Crystal & System & Method & Remark & Result \\
\hline
a-WO$_3$ & reaction W-O + NH3 → W-NH2 + H-O of one molecule with one W-O bond, typical site: r(W–O) = 1.69 Å, attacked W bonded to 6 O, leaving O bonded to 1 W & PBE0-D3(BJ) on r2SCAN+rVV10 geometries & the same calculation in r2SCAN+rVV10 missed its lab check on reaction energies; a learned potential made the glass; its cells are open ones, with large voids; the search is unsure in glasses with a metal; the attacked bond doesn't fully break & Δ$_r$E relative to the infinitely separated molecule and glass, negative if exoergic 0.16 eV \\
Pd segregant at the Ti-terminated Rh(111)/TiN(111) coincidence interface & one solute per 1.00 nm² of interface, lattice-matched at 16:13 surface cells with a 13.9° twist, mismatch strain of -0.4% and -0.4% taken up by TiN & RPBE & not checked against measurements; an idealized interface, with no sites tried inside the TiN & E$_{seg}$ at the most favorable segregation site, relative to a substitutional site in bulk Rh (negative if bound) -0.15 eV \\
amorphous InGaZnO_x (In/Ga/Zn molar ratio 1/3/6) & O atom (bonded to 2 In and 2 Zn; 3.72 Å from the defect) at interstitial H (charge -1; as a hydroxyl; nearest metals Zn at 2.2 Å, Zn at 2.4 Å, Ga at 2.4 Å, Zn at 2.7 Å and Zn at 2.8 Å) & r2SCAN & not checked against measurements; a learned potential made the glass; metals trap two of the electrons, and in HSE06 such forms are almost never as stable as charge +1; includes a lasting rearrangement of the glass; without the cell's charged background, about 0.2 eV higher per unit of positive charge; with the core hole its sign may differ & initial-state oxygen 1s core-electron binding energy minus its mean value in the film without defects 0.11 eV; initial-state O 1s core-level shift (CLS) from the same atom's binding energy in the pristine structure 0.03 eV \\
amorphous In-Zn-O with In:Zn = 5:1 & In atom (bonded to 6 O at 2.17 to 2.49 Å), melt-quench model no. 3, without defects & r2SCAN with semicore states & such values missed their lab check, which had only other elements; a learned potential made the glass & ¹¹⁵In quadrupole coupling C_Q (eQV_zz/h) 225 MHz \\
bare TiC(100) & ordered monolayer of the carboxylic acid C7H6O2 (R-COOH → RCOO* + ½ H2, R = phenyl), 4.29 molecules per nm², 2 per cell & r2SCAN+rVV10 on rev-vdW-DF2 geometries & this kind of calculation missed its lab check; such changes were mostly too negative & work function shift ΔΦ on coating -0.78 eV \\
amorphous Ga-Zn-O with Ga:Zn = 2:1 & O atom (bonded to 3 Ga; 3.85 Å from the defect) at an O vacancy (charge 0; the missing O was bonded to 2 Ga and 1 Zn; nearest metals Ga at 1.5 Å, Ga at 1.7 Å, Zn at 2.6 Å, Zn at 3.2 Å and Ga at 3.6 Å) & HSE06 on r2SCAN geometries & such values missed their lab check; a learned potential made the glass & ¹⁷O quadrupole coupling constant (C_Q) 5.47 MHz \\
N vacancy plus H close to the interface between Si$_3$N$_4$ and a polar face of GaN & Si$_3$N$_4$/GaN interface #1 (Ga-polar, (0001)), 1.2 Å on the amorphous Si$_3$N$_4$ side & HISS & one site in one model; a metastable level in HSE06; the passivant doesn't stay bonded at the defect; the same calculation in HSE06 missed its lab check & E(+2/+1) − E$_V$, with E$_V$ of GaN 2.64 eV \\
corundum (alumina) & Co$_{i}$, charge 0, spin 1/2, about C1 symmetry, nucleus: Al with 5 O at 1.81 to 2.22 Å and 1 Co at 2.07 Å, 2.07 Å from the atom with the most spin & r2SCAN on HSE06 geometries & this charge is never the stable one; the isotropic part lacks core polarization & a$_{iso}$(²⁷Al) -339 MHz; b(²⁷Al) = (A$_∥$ − A$_{iso}$)/2 -8.43 MHz \\